{"formula": "SnGe3S4Se2Te2", "sg": "Cm", "xc": "DFT (LDA)", "remark": "doubtful: it includes the strain energy of another functional's geometry", "Ge2S2SeTe–Sn2S2SeTe mixing energy (Pm endmembers as reference) [meV atom⁻¹]": 40.88}